Crystal; Symmetry; Theory; Nearest neighbours (P–O) [Å]; Nearest neighbours (Os–O) [Å]; Nearest neighbours (K–O) [Å]
KOs(PO4)2; #148; r²SCAN; 1.48; 1.94; 2.94